Calculated properties

Crystal; Space group; Functional; Result
BaMg2MnSe4; Cmcm, orthorhombic; r2SCAN+rVV10 shifted to the HSE06 gap; "refractive index at 589 nm for light polarized along a 2.57; b-axis refractive index at 589 nm 2.54; refractive index nc at 589 nm 2.56"
BiSnSbO6; P-31c, trigonal; r2SCAN shifted to the HSE06 gap; "n⊥c (λ = 589 nm) 2.17; refractive index nc at 589 nm 2.15"
YAuSnTe3; Pnma; r2SCAN+rVV10 shifted to the HSE06 gap; "refractive index at 589 nm for light polarized along a 5.10; b-axis refractive index at 589 nm 5.07; refractive index nc at 589 nm 5.12"
LiMnInBr4; P21/m, monoclinic; r2SCAN+U+rVV10 shifted to the HSE06 gap; "b-axis refractive index at 589 nm 2.02; refractive index at 589 nm for light polarized along a 2.06; refractive index n for 589 nm light polarised normal to (001) 2.11"
CoSI; C2/m; r2SCAN+rVV10 shifted to the HSE06 gap; "refractive index n at 589 nm for polarisation normal to (100) 3.60; refractive index nc at 589 nm 4.31; b-axis refractive index at 589 nm 5.27"
NaAgCu2F8; I-4, tetragonal; r2SCAN shifted to the HSE06 gap; "n⊥c (λ = 589 nm) 0.88; refractive index nc at 589 nm 1.37"
SrGa2Te4; I422, tetragonal; r2SCAN+rVV10 shifted to the HSE06 gap; "n⊥c (λ = 589 nm) 3.25; refractive index nc at 589 nm 3.67"
CsCdCrCl6; P312, trigonal; r2SCAN+U+rVV10 shifted to the HSE06 gap; "n⊥c (λ = 589 nm) 1.76; refractive index nc at 589 nm 1.74"